Calculated properties

monoclinic HfO2 (P21/c), In on Hf's site next to a vacancy of O, charge +2, spin 1/2, on the O site with 3 Hf at a mean 2.08 Å, about C1 symmetry, nucleus: O with 2 Hf at 2.03 to 2.16 Å and 1 In at 2.12 Å, 2.67 Å from the atom with the most spin / r²SCAN on HSE06 geometries (remark: in a test radical the isotropic part was over 25% off the all-electron value) / isotropic ¹⁷O HFCC -14.9 MHz / ¹⁷O dipolar hyperfine coupling T (A∥ = a_iso + 2T) -14.4 MHz
corundum (Al2O3), point defect Ga_Al, charge +1, spin 1/2, about C1 symmetry, nucleus: O with 3 Al at 1.85 to 2.03 Å, with the most spin / PBEsol on HSE06 geometries / isotropic ¹⁷O HFCC -24.2 MHz / ¹⁷O dipolar hyperfine coupling T (A∥ = a_iso + 2T) -64.2 MHz / oxygen-17 quadrupole coupling constant (QCC) -6.46 MHz / integrated spin magnetization in the atom's Voronoi volume 0.412 electrons
alpha-quartz SiO2 (P3221), point defect Au_i, charge 0, spin 1/2, about C1 symmetry, nucleus: O with 2 Si at 1.61 to 1.62 Å, 3.1 Å from the atom with the most spin / HSE06 hybrid DFT (remark: this charge is never the stable one) / isotropic ¹⁷O HFCC -10.3 MHz / ¹⁷O dipolar hyperfine coupling T (A∥ = a_iso + 2T) -1.92 MHz / oxygen-17 quadrupole coupling constant (QCC) -5.52 MHz / asymmetry parameter η 0.13 / integrated spin magnetization in the atom's Voronoi volume 0.019 electrons / s contribution to the site's PAW-sphere spin magnetisation 0.001 electrons
monoclinic ZrO2, O_i–O_i complex, charge +1, spin 1/2, about C1 symmetry, nucleus: O with 3 Zr at 2.07 to 2.15 Å and 1 O at 2.24 Å, 2.24 Å from the atom with the most spin / PBEsol on HSE06 geometries / isotropic ¹⁷O HFCC -18.9 MHz / ¹⁷O dipolar hyperfine coupling T (A∥ = a_iso + 2T) -26.9 MHz / oxygen-17 quadrupole coupling constant (QCC) -1.75 MHz / integrated spin magnetization in the atom's Voronoi volume 0.170 electrons
beta-Ga2O3, point defect Mg_Ga, charge 0, spin 1/2, on the Ga site with 6 O at a mean 2.00 Å, about C1 symmetry, nucleus: O with 3 Ga at 1.85 to 1.93 Å, 2.78 Å from the atom with the most spin / r²SCAN on HSE06 geometries (remark: in a test radical the isotropic part was over 25% off the all-electron value) / isotropic ¹⁷O HFCC -5.29 MHz / ¹⁷O dipolar hyperfine coupling T (A∥ = a_iso + 2T) -7.19 MHz